crystal  symmetry  method  remark  formation energy [eV/atom]
Pt2HfGe3  Pm  DFT-LDA  doubtful: it includes the strain energy of another functional's geometry  -0.29
Ga4BP5  I-4m2  DFT (PBEsol)  -  -0.28
Na2TlInCl4  P2/m  r2SCAN meta-GGA  -  -1.55
Mg2Sr3BaAs3P  Cm  WC  doubtful: it includes the strain energy of another functional's geometry  -1.06